Computed values

trigonal TiNbMn4 [P-3m1] by AM05 -> average DOS within approximately ±0.4 eV of the Fermi level 1.424 states/eV per atom